DFT results

With rev-vdW-DF2, we obtain for B on S's site in free-standing monolayer 2H-MoS2 a most stable charge with Fermi level in mid gap of -1 e.
Calculations on YNi4Si [No. 65] (a < b setting) with DFT-PBEsol (remark: not checked against measurements) yield a ballistic conductance per area (across the (111) plane) of 0.680 ×10¹⁵ S/m² and a ballistic conductance per area (mean over all planes) of 0.692 ×10¹⁵ S/m².